When the (010) surface of AsP3S6 (P-1) is calculated with HSE06, as a correction to r2SCAN+rVV10, the ionisation energy calculated with HSE06 is 6.32 eV and the depth of the HSE06 conduction band minimum below the vacuum level is 3.60 eV.
When orthorhombic Fe2Cu2Si (Cmcm, no. 63) is calculated with r2SCAN, the atomic volume is 11.5 Å³ per atom.